* O16 Pt4 S1 Se3 [Imm2]: HSE06 (remark: doubtful: the cell and its end members may not have kept one structure) PtSeO₄–PtSO₄ mixing energy (Cmcm endmembers as reference) 1.611 meV/atom